Computed values

crystal  space group  theory  result
Zn2PdNi11Mo2  I4/mmm  DFT (r2SCAN)  density ρ 9.616 g/cm^3; average distance from each atom to its closest neighbor 2.512 Å; lattice constant a 5.154 Å; lattice constant c 13.97 Å; mean nearest-neighbour (NN) distance of palladium for a coordination number of 12 2.568 Å; mean nearest-neighbour (NN) distance of nickel for a coordination number of 12 2.540 Å
Ir4Co2Ru3  Immm  DFT (PBEsol)  density ρ 16.91 g/cm^3; average distance from each atom to its closest neighbor 2.612 Å; lattice constant a 3.727 Å; unit cell dimension b 7.885 Å; lattice constant c 7.951 Å; mean nearest-neighbour (NN) distance of cobalt for a coordination number of 12 2.633 Å